* ordered Mg₀.₅Zn₀.₅S (P4̄m2): r2SCANh theoretical electronic band gap 3.87 eV
* calcium platinum phosphide CaPtP (I4₁md): DFT (r2SCAN) theoretical electronic band gap 0.00 eV